Simulation summary

With PBE, we obtain for CaLa2HfZn4 (R-3m, no. 166) an average volume per atom of 23.5 Å3/atom.